* AlB2-type titanium diboride, at 12 GPa: GGA-PBEsol lattice constant a 2.981 Å, lattice constant c 3.130 Å, density 4.789 g/cm³, mean distance to the nearest neighbour 1.923 Å, shortest distance from B to its first shell of neighbours 1.721 Å, longest distance from B to its first shell of neighbours 1.721 Å [experimental value: TiB2 (AlB2 type, P6/mmm) at ambient pressure: a = 3.03, c = 3.21 Å; TiB2 (hexagonal, P6/mmm) at ambient pressure: density 4.52 g/cm³ (theoretical density)]
* Ti4CN3 (Cmmm), +0.5% biaxial strain in the (100) plane: GGA-PBE lattice constant a 6.025 Å, lattice constant b 8.581 Å, lattice constant c 3.029 Å, density 5.206 g/cm³, mean distance to the nearest neighbour 2.129 Å, shortest distance from C to its first shell of neighbours 2.121 Å